Q: What does LAK with a full core hole on r2SCAN geometries give for an O atom (neighbours Ga at 1.83 Å (which has 4 O), In at 2.10 Å (5 O), In at 2.30 Å (5 O)) in a-InGaZnO4 obtained at a quenching rate of 270 K ps⁻¹ (melt-quench model no. 3, without defects, 1 eV smearing, energy calibration from the experimental ZnO peak position) (remark: such values missed their lab check; a learned potential made the glass)?
A: The onset of the O K-edge absorption (where the cross-section reaches 0.25 Mb) is 531.35 eV, the centroid of the O K-edge absorption (over 528 to 548 eV) is 538.19 eV, the peak energy of the O K-edge absorption (1st of 3 peaks) is 533.0 eV, the peak energy of the O K-edge absorption (2nd of 3 peaks) is 535.5 eV and the peak energy of the O K-edge absorption (3rd of 3 peaks) is 539.2 eV.